Crystal & Symmetry & System & Theory & Remark & Result \\
\hline
the gas-phase dissociative ionization e⁻ + AlMe2 → AlMe + CH3⁺ + 2 e⁻ & - & - & B2GP-PLYP-D3(BJ)//ωB97X-D3(BJ) & not checked against measurements & 0 K thermochemical threshold energy 11.63 eV \\
interstitial H in amorphous In-Ga-Zn oxide (In:Ga:Zn = 2:1:2) & - & mean over sites & HISS & a learned potential made the glass; not checked against measurements; some of its traps are shallow in r2SCAN, and may ionise in a larger cell & (−/+) transition level below the conduction band -0.53 eV; CTL (+1/-1) depth from the CBM, including any downhill hop at each charge -0.53 eV \\
cubic Si & Fd-3m, #227 & intrinsic stacking fault on (111), 2% biaxial tensile strain in the plane, periodic repeat of 44 Å & HSE06 on r2SCAN geometries & not checked against measurements & calculated Eg without the fault 1.021 eV \\
[Ga(HS)(H2O)5]2+ in water & - & octahedral, singlet; ligand, in any protonation state: sulfide & B3LYP-D4/C-PCM with no outer waters & - & bond length from Ga to HS 2.277 Å; shortest Ga–OH2 bond length 2.052 Å; Ga–H2O bond length (max) 2.064 Å \\
the gas-phase reaction ZrEtCl3 → ZrHCl3 + C2H4 & - & - & PBE0-D3(BJ) & - & absolute wavenumber of the transition state's imaginary normal mode 125 cm^-1; d(C-H) of the breaking bond in the transition state 1.941 Å; d(Zr-C) of the breaking bond in the transition state 2.581 Å; Zr···H separation in the TS structure for the nascent bond 1.841 Å \\
C6H6 overlayer on Ru(0001) & - & in-plane cell area 1.02 nm² & optB88-vdW//rev-vdW-DF2 & not checked against measurements; a forced packing, past saturation & average E_ads at 3.9 adsorbates/nm², negative for exothermic adsorption -0.14 eV \\
Be-doped wurtzite ZnO with Be on 8.33% of cation sites & - & zero stress, single Zn44Be4O48 SQS, homogeneous polarization switching via the nonpolar h-BN-like phase & r2SCAN+rVV10 & not checked against measurements & ferroelectric switching barrier 139.6 meV per formula unit; ΔE between final and initial polarization states, E_final − E_initial, with dopants kept on their original sites 0.0 meV per formula unit; ½ΔP on switching, c-axis component 87.9 μC/cm² \\
S-site Cl in free-standing 1T-SnS2 single layer & - & - & HSE06 & a carrier spreads over the cell; such sites, shapes and spins missed their lab check & net spin polarization N_↑ − N_↓ in the 0 charge state 1 μB; distance from Cl to the nearest Sn atom, charge state q = 0 2.77 Å; Bader partial charge on the Cl atom, cell charge 0 -0.65 e \\
tetragonal P42/nmc HfO2 with Y substituting 6.25% of the cation sites and charge-compensating vacancies on 1.56% of the O sites & - & in-plane lattice fixed to the polar phase's (001) plane at +1% biaxial strain, most stable orientation of this phase, one Hf30Y2O63 special quasirandom structure & r2SCAN+rVV10 & not checked against measurements; the tetragonal cell is distorted, and is tetragonal only on average & mean high-frequency relative permittivity 4.58 \\
TiO2 in the rutile structure & - & (111) film clamped to the lattice of SnO2, space group Cc, the ideal rutile cell's axes a ≤ b, single domain at 0 K and fixed strain & LDA & the same calculation in r2SCAN+rVV10 missed its lab check; the cell is polar, so this may be a frozen ferroelectric's response; undoped rutile TiO2 comes out much too soft & mean static dielectric constant ε0 110; static dielectric constant εs normal to the film plane 144; static k-value in the a direction 70.2; εb(0) 70.2; static k value in the c direction 191 \\
zinc-blende Si0.5Ge0.5 & F-43m, #216 & F_i–H_i pair, an ordered alloy, charge 0, C3v symmetry, local vibrational mode: the 3rd highest of 5, a bend or wag of H across its bonds to Ge and Si, 2-fold degenerate & r²SCAN & - & fraction of the mode's kinetic energy localized on the defect's H atom 0.79; fraction of the mode's kinetic energy on a nearby Si atom (largest contribution among 3 such atoms) 0.06; fraction of the mode's kinetic energy on a nearby Si atom (2nd largest contribution among 3 such atoms) 0.06; fractional contribution of a nearby silicon atom to the kinetic energy of the mode (3rd highest of 3 such contributions) 0.05 \\
gaseous AlBr & - & name: aluminium monobromide & ωB97M-V without VV10//ωB97X-D3(BJ) & not checked against measurements & isotropic static electronic polarizability 9.08 Å^3 \\
Mn in place of one Cu atom 3.7 Å below the Cu(110) surface & - & - & BEEF-vdW on rescaled rev-vdW-DF2 geometries & the same calculation in rev-vdW-DF2 missed its lab check on pure metals & ΔE_subst with atomic Mn(g) as source and Cu(s) as sink -2.93 eV \\
reactant complex of the gas-phase ligand exchange Si(CH3)3(N(CH3)2) + AlH3 → SiH(CH3)3 + AlH2(N(CH3)2) & - & in the singlet electronic state & ωB97M-V//ωB97X-D3(BJ) & not checked against measurements & ΔH_298 with respect to the isolated reactants -126.1 kJ/mol \\
amorphous InGaZnO4 (a-InGaZnO4) & - & O atom (bonded to 1 In and 2 Zn; 3.62 Å from the defect) at interstitial H (charge +1; as a hydroxyl; nearest metals Zn at 2.5 Å, Ga at 2.5 Å, In at 2.6 Å, Zn at 2.6 Å and In at 2.9 Å) & HSE06 on r2SCAN geometries & such values missed their lab check; a learned potential made the glass; includes a lasting rearrangement of the glass & ¹⁷O NMR quadrupolar coupling parameter C_Q 6.43 MHz \\
reaction Ni(dmap)2(g) + 1/2 Si2Cl6(g) → NiSi(s) + CH3N(CH3)CH2C(CH3)O(g) + CH3NCH2(g) + 3/2 C2H2(g) + 3 HCl(g) + H2O(g) & - & dmap: 1-dimethylamino-2-propoxide & optB88-vdW//rev-vdW-DF2 & this method missed its lab check, putting depositions too far uphill & electronic energy of reaction 6.90 eV; ΔrG at 200 °C, pi = 1 bar for every gas 1.39 eV; ΔrG at 300 °C, pi = 1 bar for every gas 0.38 eV; ΔrG at 400 °C, pi = 1 bar for every gas -0.62 eV \\